* scheelite-type calcium selenate: DFT-r2SCAN distance to the next valence band 0.00 eV
* NaAcF$_4$ (space group P4/mmm): DFT-r2SCAN distance to the next valence band 0.04 eV
* Au1 Br6 Cs1 (space group #2): r2SCAN+rVV10 distance to the next valence band 0.01 eV
* ammonium azide (space group Pmna): r2SCAN+rVV10 distance to the next valence band 0.00 eV
* FrRbO$_2$ (space group C2/c): r2SCAN+rVV10 distance to the next valence band 0.09 eV
* quartz-type BAsO4 (space group P3121): DFT-r2SCAN distance to the next valence band 0.00 eV
* La$_7$CoCl$_{12}$ (space group R-3): r2SCAN+rVV10 distance to the next valence band 0.00 eV
* C12H9Cl2N5OZn2 (space group C2/c): r2SCAN+rVV10 distance to the next valence band 0.00 eV
* LaAlSe$_3$ (space group C2/m): r2SCAN+rVV10 distance to the next valence band 0.66 eV
* AgCdRhF$_6$ (space group P4$_2$nm): DFT-r2SCAN distance to the next valence band 0.00 eV
* Tl2AgScCl6 (space group R-3): r2SCAN+rVV10 distance to the next valence band 0.00 eV
* Na1 P2 S6 Y1 (space group #2): DFT-r2SCAN distance to the next valence band 0.06 eV